Computed values

- Ta₅Nb₄Ir [P4/mmm]: r2SCAN D(EF) 1.10 per eV per atom
- Hf3Ta3FeGa2 [P-62m]: r2SCAN D(EF) 0.63 per eV per atom
- Zr₄C₂BiSb [P6̄m2]: r2SCAN D(EF) 0.47 per eV per atom